r2SCAN+rVV10 predicts that the reaction TiI4 → TiI3* + I* on bare copper(111) (0.88 nm² periodic slab model) (remark: this method missed its lab check on barriers) has a surface reaction barrier starting from the adsorbed state of 0.19 eV and an energy of the transition state with respect to the separated reactants of -3.04 eV.
ωB97M-V//r2SCAN+rVV10 predicts that the reaction Cl* + RuO4 → RuO4Cl* (bound by one of its O in the place of that Cl) on alpha-cristobalite SiO2(101) with a surface Cl concentration of 4.9 atoms nm⁻² (1.63 nm² periodic slab model) (remark: r2SCAN+rVV10 missed its lab check on barriers) has a surface reaction barrier starting from the adsorbed state of 1.54 eV and an energy of the transition state with respect to the separated reactants of 1.14 eV.